Computed values

Crystal  Symmetry  Case  Functional  Result
Sn5Si2C  P3m1  at 8 GPa  PET-OMAD-S (machine-learned potential)  volume per atom 22.9 Å³ per atom
MgPdZn  #38  -  PET-MAD-S 1.6 (machine-learned potential)  minimum optical phonon frequency ω_min at the Γ point (imaginary modes negative) 86.49 1/cm